## monoclinic AgTaO3 (space group C2/m, no. 12)
LAK results
strong optical absorption onset E_onset at 10 μm⁻¹: 3.737 eV
optical reflectivity at a wavelength of 589 nm: 15.29 %
refractive index at 589 nm: 2.284
imaginary refractive index (589 nm): 0.000
refractive index at 193 nm: 2.311
imaginary refractive index (193 nm): 1.133

## orthorhombic PbBi2S4 (space group Cmcm, no. 63)
PBE0 results
strong optical absorption onset E_onset at 10 μm⁻¹: 2.650 eV
optical reflectivity at a wavelength of 589 nm: 35.03 %
refractive index at 589 nm: 3.900
refractive index at 193 nm: 1.235
imaginary refractive index (193 nm): 2.286